DFT results

LDA gives Sr3ZrTi2O9 [P-3m1] a volume per atom of 12.2 A^3/atom.